Relaxed structures from a DFT study of W on Hf's site near the interface of amorphous HfO2 on amorphous SiO2

They can include metastable forms and reference structures, such as a clean host or a free molecule. Learned potentials proposed many of the starting structures, and made any amorphous part.

A periodic cell (Hf39O150Si35W, charge +1, net moment 1 μB), relaxed in HSE06:
225
Lattice="11 0 0 0 11 0 0 0 24.3671" pbc="T T T"
O 6.919 3.567 0.189
W 3.421 10.966 0.25
Si 7.972 2.325 0.252
Hf 7.853 7.251 0.304
O 1.144 3.279 0.504
Hf 4.399 7.211 0.651
O 7.027 1.179 0.966
O 1.119 8.61 0.988
O 9.278 2.764 1.141
Hf 10.52 4.59 1.139
O 1.785 0.333 1.249
O 6.176 8.066 1.213
O 8.925 8.617 1.409
O 3.707 9.468 1.491
Hf 7.307 10.073 1.529
O 8.631 5.773 1.55
Hf 10.934 10.507 1.566
O 4.122 0.959 1.734
O 9.051 0.101 2
Hf 2.376 2.259 2.021
O 0.639 5.811 2.227
O 3.461 6.692 2.331
O 4.167 3.381 2.553
Hf 5.703 1.967 2.77
O 0.152 1.235 2.892
O 5.834 10.818 2.923
O 7.401 2.986 3.026
Hf 1.519 7.62 2.984
Hf 9.25 1.854 3.149
O 0.092 9.186 3.088
O 9.83 4.092 3.233
O 1.47 3.409 3.344
Hf 7.917 4.935 3.347
Hf 9.275 8.29 3.445
O 7.49 9.134 3.36
Hf 3.732 10.391 3.351
Hf 4.032 5.165 3.687
O 6.01 5.511 3.652
O 2.634 1.034 3.783
O 2.766 8.744 4.138
Hf 0.418 4.97 4.297
O 10.901 7.069 4.307
O 8.171 0.574 4.358
O 8.344 6.681 4.398
O 2.213 5.956 4.514
O 5.431 1.673 4.682
Hf 6.613 10.128 4.877
Hf 1.175 1.902 4.951
O 10.045 2.267 5.142
O 4.606 10.145 5.124
O 3.91 3.881 5.287
O 9.3 9.08 5.337
O 7.696 4.43 5.482
O 4.482 6.292 5.533
O 6.13 8.182 5.479
O 0.324 0.127 5.694
O 1.301 3.826 5.759
Hf 6.559 6.239 5.773
O 10.226 5.273 5.991
Hf 9.221 0.287 6.066
Hf 4.099 8.364 6.095
Hf 9.859 7.265 6.184
Hf 4.468 2.211 6.352
O 2.45 1.623 6.579
Hf 9.175 3.572 6.6
Hf 2.756 5.12 6.552
O 7.31 10.634 6.692
O 8.402 1.807 7.121
O 8.102 6.807 7.08
O 0.488 8 7.09
O 2.783 9.693 7.287
Hf 0.825 10.039 7.262
O 3.129 6.997 7.378
O 4.906 0.539 7.498
O 5.942 2.868 7.593
O 5.068 8.702 7.841
O 9.811 10.307 7.764
O 3.453 3.66 7.899
O 0.023 3.041 7.977
O 1.283 5.458 8.015
O 5.884 5.77 8.009
Hf 6.784 0.969 8.22
Hf 1.849 2.223 8.489
O 8.837 4.235 8.479
O 0.901 0.455 8.689
Hf 1.692 7.37 8.759
Hf 7.839 6.029 8.95
Hf 4.042 10.316 8.913
Hf 5.143 3.987 9.228
Hf 10.854 4.606 9.25
O 9.835 6.469 9.259
Hf 4.925 7.352 9.319
O 3.353 1.243 9.485
O 0.46 8.918 9.521
O 8.456 1.117 9.619
O 3.207 8.458 9.611
O 6.091 10.414 9.551
Hf 10.094 10.804 9.736
O 6.947 7.578 9.79
O 3.844 5.749 9.88
O 5.997 2.186 10.032
O 6.896 4.618 10.16
O 1.418 3.495 10.256
O 1.114 6.243 10.48
Hf 8.004 2.903 10.561
O 9.089 9.238 10.621
O 9.881 3.656 10.88
Hf 10.469 7.677 10.885
O 4.019 3.605 10.981
Hf 7.072 9.327 10.969
O 10.857 0.871 11.149
O 5.129 8.315 11.271
O 3.909 10.554 11.269
Hf 4.224 1.631 11.388
Hf 2.627 5.033 11.426
Hf 0.314 2.577 11.91
O 9.082 6.594 11.892
O 7.391 10.889 12.076
Si 4.228 9.293 12.226
O 2.418 1.874 12.366
O 7.88 2.429 12.416
O 0.434 7.975 12.545
O 5.481 1.521 12.884
O 3.519 5.902 12.947
O 7.32 8.15 12.892
Si 7.052 1.157 13.004
O 1.053 4.33 12.958
O 3.029 8.703 13.129
Si 8.482 7.041 13.298
O 5.324 9.718 13.38
O 0.364 1.88 13.784
Si 1.901 1.438 13.88
Si 0.135 7.662 14.091
Si 6.255 8.61 14.09
O 2.094 10.879 14.08
O 7.766 5.882 14.154
O 9.669 4.174 14.261
Si 4.337 6.047 14.325
O 9.526 7.832 14.254
Si 0.262 4.596 14.404
O 5.411 7.281 14.361
O 7.572 0.837 14.496
Si 2.409 9.374 14.486
O 5.047 4.61 14.585
O 0.472 6.178 14.582
O 2.799 2.23 14.94
O 1.043 8.667 14.961
Si 8.42 4.767 15.138
O 7.211 9.267 15.205
O 7.209 3.84 15.729
O 3.468 6.353 15.675
O 3.452 9.355 15.728
Si 7.646 10.781 15.691
O 0.707 3.952 15.815
Si 5.593 3.967 15.975
Si 3.352 2.073 16.449
O 4.897 2.554 16.37
O 9.138 5.446 16.413
O 9.075 10.918 16.457
O 6.487 0.126 16.737
O 0.187 1.545 16.853
O 3.046 0.581 16.958
Si 0.821 3.035 17.134
Si 4.176 6.309 17.138
O 5.101 4.967 17.175
Si 3.323 10.023 17.206
O 2.417 2.976 17.422
O 5.231 7.515 17.411
Si 9.961 0.736 17.547
Si 8.867 5.771 17.96
O 7.573 6.673 18.078
O 2.287 9.124 18.066
Si 6.126 10.472 18.147
O 4.605 10.026 18.155
O 3.049 6.531 18.278
O 9.091 1.864 18.351
O 0.061 3.572 18.474
Si 6.391 7.611 18.54
O 10.132 6.555 18.556
O 6.949 9.134 18.557
O 10.507 10.714 18.686
O 8.592 4.411 18.784
Si 9.603 3.207 19.11
Si 2.54 7.869 19.069
O 6.417 0.62 19.204
O 1.177 7.537 19.805
Si 10.618 7.247 19.916
O 5.868 7.102 19.992
O 9.834 8.641 20.172
Si 10.041 10.236 20.162
O 3.579 8.267 20.261
Si 7.189 0.582 20.591
O 8.678 10.986 20.562
O 9.589 3.031 20.74
O 7.158 2.117 21.053
Si 4.69 7.412 21.06
O 10.383 6.254 21.175
O 0.147 10.639 21.286
O 6.34 10.629 21.557
O 3.977 6.088 21.66
Si 8.334 2.945 21.765
O 7.752 4.39 22.234
O 5.402 8.265 22.276
O 2.482 3.954 22.554
O 5.158 4.014 22.629
O 1.001 1.671 22.673
Si 10.369 6.691 22.73
Si 0.55 0.107 22.761
Si 3.804 4.908 22.771
Si 6.027 9.674 22.768
O 0.577 7.786 22.895
O 8.612 2.098 23.141
O 8.962 7.361 23.083
Si 6.525 4.533 23.304
O 1.905 10.152 23.25
Si 1.886 2.763 23.467
O 4.79 10.482 23.547
O 3.118 7.978 23.74
O 10.58 5.442 23.757
Si 1.639 8.538 23.817
O 6.376 6.026 23.914
O 7.2 9.518 23.852
O 10.555 10.779 23.957
O 3.107 1.922 24.155
O 3.775 5.464 24.274

A periodic cell (Hf39O150Si35W, charge +1, net moment 1 μB), relaxed in HSE06:
225
Lattice="11 0 0 0 11 0 0 0 24.3671" pbc="T T T"
O 7.028 3.666 0.095
Si 7.988 2.353 0.191
Hf 8.017 7.361 0.175
W 3.313 10.772 0.229
O 1.31 3.163 0.541
O 0.874 8.699 0.705
O 7.013 1.239 0.922
Hf 4.328 7.574 0.866
O 9.304 2.788 1.083
Hf 10.552 4.608 1.148
O 1.71 0.232 1.232
O 6.211 8.039 1.23
O 9.004 8.716 1.429
O 8.739 5.81 1.5
Hf 7.263 10.101 1.506
Hf 10.821 10.425 1.452
O 3.971 0.921 1.752
O 3.536 9.388 1.75
O 8.989 0.139 1.999
Hf 2.189 2.095 2.136
O 0.655 5.807 2.287
O 3.425 6.739 2.443
O 4.101 3.366 2.545
Hf 5.634 1.97 2.696
O 0.146 1.282 2.797
O 5.799 10.824 2.914
O 7.366 2.99 2.969
O 0.156 9.137 3.048
Hf 9.238 1.872 3.121
O 9.8 4.096 3.231
Hf 7.894 4.949 3.245
Hf 1.56 7.596 3.181
O 7.508 9.164 3.329
O 1.426 3.38 3.446
Hf 9.291 8.293 3.446
Hf 3.71 10.445 3.487
O 5.974 5.496 3.616
Hf 4.006 5.118 3.684
O 2.531 0.987 3.92
Hf 0.374 4.954 4.344
O 8.313 6.673 4.333
O 2.769 8.754 4.341
O 8.177 0.594 4.375
O 10.886 7.07 4.382
O 5.339 1.694 4.622
O 2.177 5.964 4.561
Hf 6.638 10.13 4.869
Hf 1.14 1.945 5.079
O 10.029 2.3 5.153
O 4.647 10.181 5.205
O 3.879 3.89 5.308
O 9.281 9.077 5.339
O 7.658 4.426 5.424
O 4.478 6.293 5.549
O 6.128 8.188 5.451
O 0.298 0.144 5.747
Hf 6.55 6.243 5.706
O 1.284 3.871 5.833
O 10.179 5.279 6.024
Hf 9.206 0.304 6.092
Hf 4.103 8.372 6.126
Hf 9.842 7.281 6.231
Hf 4.467 2.221 6.357
O 2.446 1.649 6.64
Hf 9.09 3.596 6.584
Hf 2.758 5.144 6.592
O 7.295 10.646 6.697
O 8.388 1.815 7.143
O 8.057 6.791 7.06
O 0.473 8.011 7.124
O 2.77 9.713 7.329
Hf 0.811 10.049 7.313
O 3.143 7.016 7.424
O 4.896 0.569 7.526
O 5.938 2.891 7.59
O 9.787 10.313 7.793
O 3.446 3.683 7.929
O 5.072 8.734 7.873
O 0.01 3.04 7.999
O 1.271 5.486 8.033
O 5.845 5.774 8.06
Hf 6.772 0.982 8.24
Hf 1.835 2.246 8.54
O 8.806 4.252 8.468
O 0.882 0.472 8.73
Hf 1.687 7.387 8.801
Hf 4.037 10.333 8.937
Hf 7.801 6.038 8.954
Hf 5.124 4.01 9.244
Hf 10.826 4.621 9.235
O 9.805 6.491 9.241
Hf 4.912 7.365 9.331
O 3.343 1.264 9.503
O 0.441 8.93 9.549
O 8.434 1.137 9.647
O 3.197 8.481 9.644
O 6.097 10.439 9.576
O 6.939 7.604 9.794
Hf 10.072 10.831 9.763
O 3.809 5.78 9.915
O 5.976 2.208 10.041
O 6.883 4.633 10.186
O 1.389 3.526 10.274
O 1.08 6.259 10.495
Hf 7.973 2.916 10.596
O 9.07 9.269 10.651
O 9.844 3.698 10.884
Hf 10.418 7.678 10.886
O 3.995 3.63 11.001
Hf 7.055 9.346 10.996
O 10.815 0.91 11.178
O 5.126 8.326 11.277
O 3.905 10.573 11.254
Hf 4.193 1.656 11.401
Hf 2.606 5.061 11.458
Hf 0.274 2.625 11.916
O 8.983 6.636 11.876
O 7.353 10.891 12.141
Si 4.189 9.296 12.202
O 2.372 1.888 12.346
O 7.854 2.432 12.449
O 0.364 7.902 12.564
O 5.443 1.547 12.898
Si 7.007 1.174 13.046
O 1.044 4.356 12.974
O 3.505 5.9 12.998
O 7.273 8.195 12.962
O 2.937 8.699 13.021
Si 8.409 7.042 13.307
O 5.236 9.725 13.396
O 0.334 1.933 13.793
Si 1.853 1.432 13.852
O 1.965 10.86 13.987
O 7.725 5.847 14.139
Si 0.068 7.617 14.115
Si 6.185 8.655 14.139
O 9.666 4.171 14.274
O 9.464 7.789 14.285
Si 0.26 4.577 14.432
Si 4.339 6.037 14.369
O 5.379 7.299 14.402
Si 2.306 9.36 14.377
O 7.466 0.887 14.565
O 5.075 4.607 14.6
O 0.449 6.158 14.647
O 2.808 2.155 14.908
O 0.97 8.662 14.934
Si 8.412 4.766 15.141
O 7.076 9.359 15.285
O 3.385 9.33 15.573
O 7.23 3.814 15.74
O 3.493 6.3 15.741
Si 7.677 10.83 15.743
O 0.719 3.901 15.822
Si 5.613 3.911 15.967
O 4.951 2.462 16.282
O 9.213 10.891 16.281
Si 3.403 2.011 16.4
O 9.119 5.477 16.405
O 3.108 0.53 16.94
O 0.302 1.451 16.851
O 6.809 0.257 17.022
Si 0.897 2.96 17.119
Si 3.351 9.956 17.059
O 5.08 4.827 17.212
Si 4.223 6.213 17.193
O 2.498 2.936 17.376
O 5.354 7.342 17.442
Si 10.019 0.662 17.466
O 4.755 9.818 17.762
Si 8.95 5.722 17.982
O 2.348 9.1 17.989
O 9.149 1.806 18.246
Si 6.162 10.381 18.189
O 3.111 6.51 18.332
O 7.669 6.595 18.258
O 0.156 3.474 18.473
O 10.237 6.505 18.538
Si 6.46 7.538 18.601
O 7.012 9.059 18.575
O 10.416 10.604 18.632
O 8.706 4.333 18.758
Si 2.597 7.89 19.044
Si 9.685 3.104 19.062
O 5.996 0.322 19.467
O 1.227 7.598 19.782
Si 10.687 7.221 19.901
O 5.907 7.119 20.069
Si 9.899 10.188 20.111
O 3.643 8.369 20.202
O 9.858 8.581 20.208
O 8.437 10.787 20.425
Si 7.026 0.521 20.667
O 9.665 2.874 20.681
O 7.195 2.102 20.848
O 10.499 6.19 21.145
Si 4.71 7.522 21.072
O 10.902 10.807 21.233
Si 8.365 2.859 21.649
O 3.931 6.224 21.654
O 7.832 4.33 22.049
O 6.327 10.913 21.977
O 5.38 8.433 22.265
O 0.92 1.845 22.587
Si 0.398 0.299 22.67
O 5.221 4.208 22.676
Si 10.662 6.599 22.699
O 1.009 7.557 22.713
O 2.65 4.005 22.758
Si 3.881 5.103 22.834
Si 6.084 9.707 22.972
O 1.732 10.299 23.043
O 8.558 2.045 23.059
Si 6.696 4.616 23.175
O 9.401 7.441 23.19
Si 1.991 2.703 23.454
O 6.754 6.137 23.631
Si 1.589 8.706 23.646
O 10.793 5.34 23.723
O 3.109 1.538 23.843
O 7.419 9.35 23.821
O 3.208 8.688 23.855
O 10.45 10.987 23.91
O 3.881 5.923 24.221
O 5.142 10.331 24.177

A periodic cell (Hf39O150Si35W, net moment 2 μB), relaxed in HSE06:
225
Lattice="11 0 0 0 11 0 0 0 24.3671" pbc="T T T"
O 7.035 3.707 0.067
Hf 8.058 7.367 0.144
Si 7.975 2.381 0.185
W 3.297 10.743 0.286
O 1.214 3.278 0.555
O 0.842 8.729 0.65
O 6.994 1.277 0.919
Hf 4.369 7.625 0.888
O 9.291 2.809 1.076
Hf 10.594 4.614 1.142
O 1.63 0.314 1.214
O 6.279 7.982 1.244
O 9.031 8.732 1.402
Hf 10.813 10.434 1.41
O 8.734 5.837 1.498
Hf 7.234 10.081 1.465
O 3.985 0.856 1.823
O 3.474 9.316 1.844
O 8.977 0.157 1.961
Hf 2.24 2.113 2.041
O 0.662 5.857 2.277
O 3.456 6.729 2.45
O 4.14 3.367 2.508
Hf 5.647 1.956 2.679
O 0.134 1.329 2.88
O 5.825 10.805 2.931
O 7.359 3.014 2.966
O 0.176 9.148 3.021
Hf 9.226 1.874 3.095
O 9.81 4.116 3.219
Hf 7.905 4.967 3.208
Hf 1.606 7.632 3.175
O 7.527 9.146 3.296
O 1.47 3.425 3.387
Hf 9.316 8.289 3.404
Hf 3.721 10.457 3.504
O 5.983 5.501 3.624
Hf 4.014 5.104 3.66
O 2.54 1.012 3.886
Hf 0.393 4.978 4.31
O 8.336 6.669 4.327
O 8.173 0.591 4.359
O 10.912 7.095 4.376
O 2.76 8.757 4.414
O 5.331 1.693 4.61
O 2.197 5.973 4.557
Hf 6.668 10.101 4.845
Hf 1.119 1.959 4.979
O 10.003 2.308 5.152
O 4.677 10.171 5.215
O 3.883 3.89 5.301
O 9.27 9.084 5.308
O 7.657 4.425 5.426
O 6.142 8.172 5.442
O 4.484 6.286 5.553
O 0.289 0.154 5.692
Hf 6.554 6.226 5.683
O 1.28 3.868 5.797
O 10.188 5.289 6.002
Hf 9.203 0.332 6.07
Hf 4.116 8.362 6.115
Hf 9.834 7.29 6.194
Hf 4.452 2.208 6.329
O 2.431 1.642 6.596
Hf 9.098 3.61 6.558
Hf 2.754 5.146 6.565
O 7.302 10.651 6.686
O 8.382 1.83 7.14
O 8.062 6.782 7.052
O 0.458 8.028 7.116
Hf 0.819 10.067 7.24
O 2.77 9.7 7.333
O 3.149 7.011 7.426
O 4.889 0.562 7.521
O 5.921 2.883 7.578
O 9.803 10.315 7.76
O 3.432 3.682 7.917
O 5.076 8.733 7.876
O 0.018 3.044 7.996
O 1.26 5.5 8.017
O 5.84 5.766 8.063
Hf 6.77 0.975 8.216
Hf 1.836 2.24 8.487
O 8.818 4.254 8.458
O 0.891 0.459 8.688
Hf 1.678 7.403 8.777
Hf 7.8 6.026 8.938
Hf 4.03 10.327 8.925
Hf 5.123 4.001 9.223
Hf 10.832 4.623 9.225
O 9.794 6.483 9.267
Hf 4.911 7.359 9.322
O 3.333 1.263 9.491
O 8.434 1.113 9.633
O 3.194 8.473 9.645
O 0.43 8.93 9.566
O 6.099 10.435 9.571
Hf 10.093 10.802 9.73
O 6.94 7.589 9.797
O 3.815 5.771 9.912
O 5.973 2.197 10.032
O 6.888 4.612 10.17
O 1.396 3.532 10.264
O 1.086 6.266 10.484
Hf 7.979 2.895 10.573
O 9.069 9.262 10.642
O 9.846 3.685 10.874
Hf 10.419 7.67 10.89
O 3.997 3.625 10.992
Hf 7.058 9.345 10.979
O 10.828 0.902 11.14
O 3.902 10.57 11.244
O 5.131 8.323 11.277
Hf 4.198 1.654 11.375
Hf 2.607 5.059 11.433
Hf 0.284 2.614 11.884
O 8.991 6.639 11.909
Si 4.189 9.296 12.191
O 7.346 10.875 12.152
O 2.377 1.877 12.334
O 7.853 2.417 12.432
O 0.368 7.903 12.571
O 5.438 1.545 12.887
Si 7 1.17 13.038
O 1.03 4.349 12.962
O 3.498 5.896 12.989
O 7.275 8.205 12.976
O 2.937 8.698 13.011
Si 8.412 7.06 13.33
O 5.224 9.731 13.394
Si 1.849 1.427 13.834
O 0.33 1.925 13.769
O 1.954 10.855 13.988
Si 0.072 7.615 14.119
Si 6.175 8.665 14.138
O 7.728 5.872 14.176
O 9.65 4.167 14.274
O 9.471 7.81 14.305
Si 0.247 4.567 14.416
Si 4.331 6.041 14.357
O 5.368 7.306 14.397
Si 2.312 9.356 14.369
O 7.443 0.899 14.569
O 5.075 4.616 14.594
O 0.434 6.147 14.643
O 2.801 2.153 14.894
O 0.99 8.645 14.942
Si 8.413 4.771 15.154
O 7.051 9.376 15.295
O 3.401 9.337 15.559
O 7.225 3.824 15.749
O 3.482 6.3 15.729
Si 7.661 10.844 15.749
O 0.709 3.888 15.807
Si 5.607 3.92 15.962
O 4.943 2.47 16.271
O 9.202 10.902 16.273
Si 3.396 2.014 16.385
O 9.138 5.458 16.42
O 3.108 0.534 16.928
O 0.296 1.446 16.854
O 6.817 0.274 17.048
Si 3.362 9.961 17.046
Si 0.888 2.958 17.11
O 5.067 4.833 17.206
Si 4.207 6.218 17.184
O 2.49 2.937 17.363
O 5.329 7.354 17.438
Si 10.002 0.669 17.467
O 4.765 9.834 17.751
Si 8.942 5.73 17.99
O 2.356 9.103 17.968
O 9.138 1.826 18.232
O 7.63 6.57 18.221
Si 6.17 10.38 18.204
O 3.093 6.51 18.32
O 0.153 3.48 18.463
O 10.204 6.551 18.546
Si 6.446 7.535 18.592
O 7.021 9.048 18.554
O 10.377 10.615 18.64
O 8.713 4.35 18.783
Si 2.6 7.898 19.031
Si 9.685 3.11 19.064
O 5.989 0.275 19.509
O 1.225 7.618 19.759
Si 10.688 7.245 19.91
O 5.903 7.13 20.063
Si 9.899 10.216 20.141
O 3.65 8.384 20.176
O 9.879 8.609 20.242
O 8.423 10.774 20.474
Si 7.01 0.509 20.716
O 9.668 2.86 20.677
O 7.194 2.095 20.83
O 10.524 6.199 21.138
Si 4.714 7.557 21.076
O 10.922 10.877 21.213
Si 8.358 2.855 21.639
O 3.926 6.271 21.665
O 7.824 4.33 22.003
O 6.305 10.96 22.048
O 5.384 8.484 22.242
O 0.995 1.871 22.606
Si 0.437 0.334 22.667
O 5.216 4.248 22.655
Si 10.7 6.62 22.693
O 1.064 7.554 22.691
O 2.626 4.093 22.791
Si 3.885 5.153 22.853
Si 6.095 9.718 23.023
O 1.748 10.312 23.012
O 8.543 2.057 23.054
Si 6.702 4.644 23.137
O 9.454 7.485 23.164
Si 1.99 2.785 23.515
O 6.8 6.172 23.55
Si 1.61 8.729 23.622
O 10.793 5.364 23.717
O 7.48 9.325 23.779
O 10.446 0.021 23.871
O 3.222 8.702 23.876
O 3.101 1.769 24.128
O 3.936 5.969 24.239
O 5.27 10.198 24.346

A periodic cell (Hf39O150Si35W, charge -1, net moment 1 μB), relaxed in HSE06:
225
Lattice="11 0 0 0 11 0 0 0 24.3671" pbc="T T T"
W 3.434 0.035 0.039
O 7.004 3.698 0.053
Si 8.024 2.435 0.191
Hf 7.961 7.393 0.17
O 0.642 8.978 0.506
O 1.142 3.436 0.558
O 7.118 1.303 0.967
O 9.314 2.894 1.078
Hf 4.177 7.643 1.069
Hf 10.582 4.761 1.212
O 6.092 8.102 1.24
O 1.978 0.27 1.436
O 8.668 5.872 1.514
O 8.874 8.667 1.475
Hf 7.339 10.133 1.518
Hf 0.002 10.609 1.521
O 4.196 1.174 1.604
O 9.099 0.148 1.993
Hf 2.408 2.328 1.985
O 0.624 5.96 2.371
O 3.025 8.836 2.433
O 3.383 6.49 2.524
O 4.244 3.422 2.6
Hf 5.745 1.992 2.727
O 0.202 1.4 2.828
O 5.801 10.842 2.761
O 7.402 3.09 2.972
O 0.172 9.135 3.002
Hf 3.67 10.625 2.955
Hf 9.258 1.938 3.084
O 9.813 4.183 3.233
Hf 7.904 5.03 3.265
O 1.532 3.542 3.357
Hf 1.649 7.666 3.444
Hf 9.327 8.329 3.447
O 7.54 9.283 3.415
O 5.996 5.572 3.656
O 2.696 1.2 3.777
Hf 4.038 5.102 3.781
O 8.136 0.688 4.298
Hf 0.388 4.988 4.376
O 8.283 6.747 4.384
O 10.812 7.054 4.449
O 5.468 1.511 4.675
O 2.186 5.938 4.71
O 4.392 9.974 4.772
Hf 6.431 10.248 4.79
Hf 1.185 1.979 4.889
O 10.025 2.362 5.081
O 2.109 8.651 5.144
O 9.441 9.098 5.335
O 3.933 3.837 5.386
O 7.637 4.461 5.438
O 0.288 0.199 5.456
O 6.088 8.28 5.469
O 4.48 6.314 5.583
Hf 6.541 6.351 5.679
O 1.286 3.82 5.821
Hf 9.216 0.269 5.969
O 10.174 5.254 6.084
Hf 4.021 8.388 6.133
Hf 4.462 2.124 6.34
Hf 9.803 7.263 6.256
O 2.454 1.573 6.527
Hf 9.052 3.566 6.52
O 7.298 10.608 6.589
Hf 2.756 5.081 6.652
Hf 0.966 9.851 6.742
O 8.417 1.75 7.085
O 8.02 6.782 7.1
O 0.418 7.919 7.236
O 2.831 9.664 7.381
O 4.906 0.435 7.453
O 3.175 6.943 7.516
O 5.941 2.776 7.597
O 9.931 10.207 7.583
O 5.068 8.664 7.884
O 0.035 2.934 8.017
O 3.427 3.559 7.952
O 1.271 5.438 8.065
O 5.809 5.673 8.107
Hf 6.809 0.876 8.169
O 1.008 0.209 8.369
Hf 1.8 2.035 8.449
O 8.81 4.149 8.447
Hf 1.681 7.354 8.844
Hf 7.778 5.917 8.953
Hf 4.034 10.264 8.954
Hf 5.117 3.908 9.23
Hf 10.843 4.524 9.213
O 9.764 6.368 9.317
Hf 4.894 7.285 9.311
O 3.35 1.183 9.499
O 6.123 10.358 9.536
Hf 10.276 10.602 9.518
O 8.455 0.986 9.56
O 3.202 8.433 9.692
O 0.449 8.835 9.699
O 6.928 7.48 9.816
O 3.791 5.708 9.938
O 5.976 2.091 10.038
O 6.901 4.491 10.171
O 1.424 3.483 10.265
Hf 8.016 2.761 10.493
O 1.076 6.207 10.533
O 9.081 9.18 10.554
O 0.055 0.906 10.759
O 9.859 3.584 10.853
Hf 10.391 7.574 10.926
Hf 7.096 9.278 10.92
O 4.027 3.557 11.01
O 5.159 8.271 11.287
O 3.93 10.518 11.267
Hf 4.252 1.592 11.377
Hf 2.599 4.972 11.422
Hf 0.31 2.503 11.801
O 9.004 6.556 12.012
O 7.334 10.77 12.147
Si 4.215 9.236 12.197
O 2.417 1.818 12.329
O 7.939 2.289 12.366
O 0.336 7.942 12.593
O 5.494 1.507 12.9
O 0.988 4.247 12.945
Si 7.049 1.093 13.007
O 3.473 5.819 13.001
O 7.286 8.161 12.999
O 2.962 8.621 13.019
Si 8.416 7.034 13.404
O 5.213 9.691 13.426
O 0.306 1.751 13.668
Si 1.852 1.355 13.801
O 2.025 10.794 14.002
Si 0.069 7.604 14.129
Si 6.174 8.621 14.139
O 9.615 4.123 14.299
O 7.72 5.875 14.282
Si 4.32 5.998 14.348
Si 0.215 4.53 14.374
O 5.355 7.263 14.388
O 9.475 7.803 14.371
Si 2.351 9.287 14.375
O 7.533 0.833 14.533
O 5.085 4.586 14.607
O 0.416 6.109 14.583
O 2.74 2.137 14.885
O 1.028 8.588 14.967
Si 8.412 4.74 15.208
O 7.05 9.325 15.309
O 3.431 9.28 15.58
O 3.473 6.262 15.726
Si 7.66 10.799 15.739
O 7.22 3.794 15.804
O 0.702 3.869 15.766
Si 5.598 3.899 15.982
O 4.9 2.462 16.277
Si 3.353 1.999 16.366
O 9.168 10.847 16.363
O 9.175 5.41 16.467
O 0.248 1.463 16.817
O 3.07 0.511 16.895
O 6.737 0.281 16.965
Si 3.339 9.943 17.044
Si 0.857 2.963 17.082
O 5.07 4.83 17.221
Si 4.208 6.212 17.173
O 2.454 2.916 17.358
O 5.316 7.369 17.406
Si 9.997 0.676 17.488
O 4.711 9.851 17.817
Si 8.932 5.741 18.018
O 2.314 9.088 17.951
O 7.62 6.599 18.174
Si 6.142 10.411 18.163
O 9.121 1.831 18.251
O 3.105 6.51 18.319
O 0.117 3.502 18.43
Si 6.441 7.573 18.547
O 7.013 9.087 18.497
O 10.168 6.571 18.614
O 10.492 10.687 18.677
O 8.675 4.367 18.817
Si 2.595 7.897 19.019
Si 9.663 3.131 19.067
O 6.016 0.348 19.446
O 1.24 7.584 19.765
O 5.915 7.194 20.032
Si 10.694 7.28 19.956
O 3.646 8.426 20.142
Si 9.957 10.286 20.157
O 9.943 8.682 20.264
O 8.461 10.832 20.359
Si 7.059 0.557 20.635
O 9.67 2.914 20.684
O 7.213 2.14 20.797
Si 4.724 7.62 21.042
O 10.514 6.291 21.22
O 10.873 10.972 21.305
Si 8.35 2.909 21.637
O 3.949 6.34 21.638
O 7.754 4.36 21.996
O 6.416 10.953 21.958
O 5.363 8.556 22.209
O 1.02 2.06 22.506
Si 0.484 0.524 22.689
O 5.133 4.291 22.708
O 1.059 7.728 22.692
O 2.534 4.296 22.753
Si 10.696 6.776 22.763
Si 3.847 5.274 22.86
O 8.56 2.11 23.044
Si 6.113 9.77 22.971
O 1.809 10.483 22.962
Si 6.642 4.655 23.152
O 9.386 7.564 23.212
Si 1.883 3.018 23.497
O 6.738 6.181 23.562
Si 1.597 8.918 23.631
O 10.832 5.54 23.793
O 7.431 9.368 23.818
O 10.642 0.376 24.02
O 3.167 8.854 24.086
O 5.228 10.457 24.141
O 2.987 2.05 24.189
O 3.864 6.096 24.235
